First-principles data

1. (101)-oriented α-cristobalite SiO2 with a single-silanol surface concentration of 4.9 × 10¹⁴ cm⁻², C atom (in C7H10HfN; bonded to H, 2 C and Hf; one of 5 alike) of the adsorbed product of the step O-Hf(C5H5)(NMe2)2* → O-Hf(C5H5)(NMeCH2)* + HNMe2 (earlier: HfCp(NMe2)3 binds at O-H and loses NMe2 as HNMe2), 0.61 nm⁻² coverage: PBEsol ΔSCF on r2SCAN+rVV10 geometries (remark: not checked against measurements; the product may have lower forms) C 1s core-level shift (CLS) referenced to the C atom with H, 2 C and Hf neighbors in an isolated HfCp(NMe2)3 molecule -0.04 eV